Simulation summary

LiTl<sub>3</sub>O<sub>2</sub> in No. 12 was studied in r2SCAN meta-GGA, where its elongation of the equilibrium shape equals 2.022, its flatness of the equilibrium shape equals 1.36, its share of the equilibrium shape on its main form of face equals 32 %, its mean surface energy of the equilibrium shape equals 0.13 J/m², its formation energy of a 5 nm particle equals -0.955 eV per atom and its sphericity of the equilibrium shape equals 0.83.

HgBeTe₂ in No. 122 was studied in r2SCAN+rVV10, where its elongation of the equilibrium shape equals 1, its flatness of the equilibrium shape equals 1.02, its share of the equilibrium shape on its main form of face equals 65 %, its mean surface energy of the equilibrium shape equals 0.388 J/m², its formation energy of a 5 nm particle equals -0.209 eV per atom and its sphericity of the equilibrium shape equals 0.90.